Computed values

When Ba2 O9 Pb1 Ru3 (R-3m) is calculated with SevenNet-l3i5 (machine-learned potential), the atomic volume is 14.1 Å^3/atom.
We ran OFR2 on Sc1 Se4 (P4/mcc) and found that its enthalpy of formation is -0.83 eV atom⁻¹.
Experiment gives SiO2 (amorphous) an electron mass of 0.5 m_e (film, tunnelling effective mass, thermally grown thin oxide, Fowler-Nordheim tunnelling). We ran optB86b-vdW on SiO2 (P21/c) and found that its CBM effective mass is 0.58 m_0.
We ran HSE on Cr2 In1 Na1 O8 (C2/m) and found that its calculated minimum direct band gap is 3.970 eV.